Computed values

Crystal; Symmetry; Case; Functional; Remark; Result
hafnon (hafnium(IV) silicate); -; F–vacancy complex (F(O)–Va(O)), charge 0, spin 1/2, about Cs symmetry, nucleus: Hf with 6 O at 2.09 to 2.26 Å and 1 F at 2.27 Å, 3.05 Å from the atom with the most spin; DFT-HSE06; "hardly checked against measurements for such a metal; this charge is never the stable one; the orbital term is left out, and may be large; the isotropic part lacks core polarization"; "¹⁷⁷Hf A-tensor eigenvalue of smallest magnitude 120 MHz; ¹⁷⁷Hf principal hyperfine coupling constant (middle by magnitude) 121 MHz; largest-magnitude principal value of the ¹⁷⁷Hf hyperfine tensor 147 MHz"
CH3CHOH on (0001)-oriented ruthenium with a preadsorbed MeCp density of 1.9 × 10¹⁴ cm⁻²; -; 1.59 nm² surface supercell; rev-vdW-DF2; -; "nearest surface Ru distance from adsorbate C 2.14 angstrom; nearest surface Ru distance from adsorbate H 1.98 angstrom; nearest surface Ru distance from adsorbate O 2.25 angstrom; longest C-H bond length in the adsorbate 1.16 angstrom; carbon–carbon bond length in the adsorbate 1.52 angstrom; C–O bond distance in the adsorbate 1.49 angstrom"
am-In2O3; -; O atom (bonded to 4 In at 2.07 to 2.28 Å) (the higher in coupling of 2 such), defect-free, melt-quenched sample 6; r2SCAN with semicore states; "such values missed their lab check; a learned potential made the glass"; oxygen-17 quadrupolar coupling C_Q 2.13 MHz
adsorbate-free Al(111); -; "C atom (in C2H5; bonded to 2 H and C, and to Al of the surface) of reacted GaEt3 (split into C4H10Ga (on Al) and C2H5 (on Al)), adsorption density 0.91 nm⁻²"; r2SCAN on r2SCAN+rVV10 geometries; other products may be lower; "initial-state Bader charge of C (no core hole) -0.62 e; q_Bader(C) with the core hole (hole charge included) -1.31 e; change in adsorbate Bader electron population from the ground state to the core-hole state (overestimates electron transfer) 0.50"
amorphous oxide with a metal composition of In:Ga:Zn = 2:3:1; -; Ga atom (bonded to 4 O at 1.82 to 1.89 Å), defect-free, melt-quenched sample 4; LAK on r2SCAN geometries; "such values missed their lab check; a learned potential made the glass"; ⁷¹Ga quadrupole coupling constant (C_Q) 13.4 MHz
the reaction N2H4* → NH2NH* + H* on Ir(111) precovered with 7.8 CO per nm²; -; 1.03 nm² cell; RPBE//rev-vdW-DF2; "the layer rearranges into a higher form than its reference, and a lower one may exist; any barrier to entering the layer is left out"; transition-state level on the energy profile, with the gas-phase reactant as zero 0.81 eV
α-cristobalite SiO2(101) with 4.9 single silanols per nm²; -; band of the O-H stretch of hydrogen-bonded OH bonded to Si (one mode per cell) at the reacting site after the step O-HfCl3* + O → O-HfOCl2* + Cl (earlier: HfCl4 binds at O-H and loses Cl as HCl), 1.6 nm² cell; r2SCAN+rVV10; "not checked against measurements; the product may have lower forms"; IR intensity per cell with the field normal to the surface 250 km/mol
the reaction (Cp)* → cyclo[CCHCHCHCH]* + H* on Si-terminated PtSi(011) (axes b < a < c) precovered with 15.8 Si per nm²; -; 1.58 nm² cell; r2SCAN+rVV10//rev-vdW-DF2; "the same calculation in rev-vdW-DF2 missed its lab check on clean surfaces' barriers; the surface itself rearranges; the layer rearranges into a higher form than its reference, and a lower one may exist; an adsorbed state may be short-lived; the search may have missed a lower arrangement of the layer"; intrinsic activation energy of the surface step, from the adsorbed reactant 1.47 eV
interstitial O near the interface of Al2O3 on Ge(001); -; 0.5 Å into the Ge from interface 2, the lower (001) face of Ge against Al2O3, bonded to 3 Ge at charge 0, bonded to 1 Al + 2 Ge at charge -2; DFT-HSE06; "one site in one model; one charge is only metastable; includes a wider rearrangement of the stack; the defect moves or rebonds away from this site; not converged with the cell's size; this method missed its lab check; includes rebonding"; "vertical (Franck–Condon) transition level from charge state -1 to 0, above E_V of Ge 0.40 eV; Franck-Condon shift in the final state of the -1 → 0 charge transition 0.47 eV; mass-weighted displacement ΔQ between charge states 0 and -1 27.4 amu^½ Å"
octahedral-to-trigonal-bipyramidal coordination change from singlet [MgBr(H2O)5]⁺ to singlet [MgBr(H2O)4]⁺ in water; -; balancing H2O in the liquid state; r2SCAN-D4/SMD//B3LYP-D4 with no outer waters; not checked against measurements; change in standard Gibbs free energy at 25 °C 15.1 kJ/mol
vacancy-compensated Be-doped Pca2₁ Hf0.5Zr0.5O2, Be on 3.12% of cation sites and vacancies on 1.56% of O sites; -; biaxially strained (0%) (001) film, single Zr16Hf15BeO63 SQS, coherent polarization reversal through the tetragonal structure; DFT-PBEsol; "the same calculation in r2SCAN+rVV10 missed its lab check; the tetragonal structure is distorted; real films switch at far lower fields"; "homogeneous-switching coercive field from the path's steepest slope, forward 11.5 MV/cm; intrinsic E_c from the steepest slope of the path (backward) 9.0 MV/cm"
amorphous indium gallium oxide with an atomic In:Ga ratio of 1:5; -; "O atom (bonded to 1 In and 2 Ga; 2.92 Å from the defect) at interstitial H (charge -1; as H on metal; nearest metals Ga at 1.5 Å, Ga at 3.0 Å, Ga at 3.0 Å, Ga at 3.2 Å and Ga at 3.3 Å)"; LAK on r2SCAN geometries; "such values missed their lab check; a learned potential made the glass; usually not the lowest form at this charge"; oxygen-17 quadrupolar coupling C_Q 4.23 MHz
cadmium-doped germanium (Fd-3m) with a substitutional dopant concentration of 6.8×10²⁰ cm⁻³ (1.56 at.%); -; periodic neutral impurities, r2SCAN lattice of the undoped host, spin-orbit coupling neglected, conduction band minimum taken at the L point; DFT-r2SCAN; not checked against measurements; number of mobile holes per impurity atom 2
t-phase HfO2 (P42/nmc) with 12.5% Sc (cation-site basis) and 3.12% compensating O vacancies (O-site basis); -; in-plane lattice fixed to the polar phase's (111) plane at +2% biaxial strain, most stable orientation of this phase, one Hf28Sc4O62 special quasirandom structure; HSE06 on r2SCAN+rVV10 geometries; "not checked against measurements; the tetragonal cell is distorted, and is tetragonal only on average"; "highest occupied energy level vs. that of the ferroelectric Pca2_1 film, aligned on the anions -0.08 eV; conduction-band-minimum shift from the polar Pca21 film's value, anion-aligned 0.62 eV"
R3m InGaZnO4 with 11.1% of the Zn atoms replaced by Tl (1.4×10²¹ cm⁻³); -; crystalline, separate Ga and Zn layers, periodic dopants (q = 0), undoped r2SCAN cell, w/o SOC; DFT-r2SCAN; the same calculation in HSE06 missed its lab check; "shift of the absorption onset to higher energy on filling the rigid bands of the undoped host with as many electrons 1.350 eV; optical effective mass m*_opt from rigidly filling the undoped host's conduction band with as many electrons 0.467 m₀; unscreened ħω_p (undoped host, rigid bands, same electron concentration) 2.01 eV"
amorphous gallium zinc oxide with an atomic Ga:Zn ratio of 2:1; -; "Ga atom (with a share of the trapped electrons; neighbours O at 1.95, 1.97 and 2.03 Å; nearest metal Zn at 2.41 Å; 1.56 Å from the defect) at an O vacancy (charge 0; the missing O was bonded to 2 Ga and 1 Zn; nearest metals Zn at 1.3 Å, Ga at 1.6 Å, Ga at 2.8 Å, Ga at 3.2 Å and Ga at 3.5 Å)"; DFT-r2SCAN; "such values missed their lab check; a learned potential made the glass; includes a lasting rearrangement of the glass"; "⁷¹Ga quadrupole coupling constant (C_Q) -31.4 MHz; EFG tensor asymmetry 0.19"
periclase (magnesium monoxide); -; Sc–vacancy complex (Sc(Mg)–Va(O)), charge 0, spin 1/2, about C2v symmetry, nucleus: O with 5 Mg at 2.07 to 2.11 Å and 1 Sc at 2.25 Å, 2.25 Å from the atom with the most spin; PBEsol on HSE06 geometries; -; "isotropic hyperfine parameter a for ¹⁷O 1.09 MHz; anisotropic ¹⁷O hyperfine coupling constant b (A∥ = a + 2b) -1.79 MHz; ¹⁷O quadrupole coupling constant -0.28 MHz; Voronoi spin population of the atom 0.018 electrons"
amorphous oxide with a metal composition of In:Ga:Zn = 2:1:3; -; "O atom (bonded to 1 In, 1 Ga and 2 Zn; 3.15 Å from the defect) at an O vacancy holding one H (charge -1; as H on metal; the missing O was bonded to 2 In and 1 Ga; nearest metals In at 1.9 Å, Ga at 1.9 Å, In at 2.4 Å, Zn at 2.6 Å and Zn at 3.3 Å)"; DFT-r2SCAN; "such values missed their lab check; a learned potential made the glass; it may ionize in a larger cell; metals trap two of the electrons, and in HSE06 such forms are almost never as stable as charge +1"; "oxygen-17 quadrupolar coupling C_Q -2.87 MHz; EFG tensor asymmetry 0.68"
chlorine at the [1-10] tilt Σ3 (112) symmetric coincidence-site-lattice grain boundary in BCC W; -; solute concentration at the boundary of 1 atom/0.74 nm²; DFT-r2SCAN; not checked against measurements; energy change on moving the solute from a substitutional site in bulk W to its most stable site on either fracture surface -7.97 eV
Si0.5Ge0.5(100), with OH on each dimer's Si and H on its Ge, on alternate sides of the row; -; "surface Si atom (bonded to O, Si and Ge, and to C of the adsorbate; 1.4 Å below the adsorbate-free surface's top heavy atom) beside reacted ZnEt2 (split into C2H5Zn (on Ge and O) and C2H5 (on Si)), coverage 0.82 per nm²"; r2SCAN on r2SCAN+rVV10 geometries; "one random arrangement of the alloy; other products may be lower"; "initial-state Bader charge of Si (no core hole) 1.56 e; q_Bader(Si) with the core hole (hole charge included) 0.64 e"
HfZrO4; Pc; W on Hf's site next to Y on Hf's site, an ordered alloy, in its lowest form at each charge; DFT-HSE06; not checked against measurements; Ω_rel at q = 0 2.4 Å³
In-O bond breaking by HF2⁻(aq) in In2O3 modeled as an InF2(H2O)-OIn(OH)2(H2O) cluster; -; with 3 extra explicit water molecules and 1 M etchant, route where the new group first attaches to the metal; LC-ωPBE-D3(BJ)/SMD//B3LYP-D4; "this method missed its lab check; the change with temperature is unreliable; the metal has fewer neighbors than in many solids, so may react far more easily than its film; the metal may hold too few waters; ωB97M-V's barriers on metals are below measured ones; forms with a further bridge, which can be much lower, were left out"; lg(k/s⁻¹) per bond from Eyring theory at 80 °C and c(etchant) = 1 mol/L 5.9
CoCl2(10-14) slab with one more CoCl2 unit; -; reaction Co* + 2 Cl* + CH3CN(g) → CoCl2(CH3CN)(g) at the added Co atom (originally bonded to 4 Cl), surface unit cell of 1.49 nm²; r2SCAN+rVV10; not checked against measurements; overall ΔE per removed atom 0.40 eV
the aqueous cleavage of the Si-O bond of Si(CH3)(OH)2-OSiH3 (a cluster model of a low-k organosilicate) by HF; -; no further explicit waters, etchant at 1 mol/L, associative path; DLPNO-CCSD(T)/CBS//B3LYP-D4 plus ωB97M-V/SMD solvation; this method missed its lab check; "ΔG_RC relative to isolated reactants (T = 25 °C) 6.4 kJ/mol; activation free energy ΔG‡ from the isolated reactants to TS1 at 25 °C (H transfer with formation of the Si-F bond) 108.1 kJ/mol; ΔG(separated reactants → intermediate adduct) at 25 °C 57.0 kJ/mol; free energy of the second transition state (Si–O bond breaking and hydrogen transfer) with respect to the isolated reactants at 25 °C 104.1 kJ/mol; free energy of the product complex with respect to the isolated reactants at 25 °C -8.5 kJ/mol"